Computed values

SrYCuTe3 (011) surface (Cmcm) / r²SCAN+rVV10 / ionization potential: 4.86 eV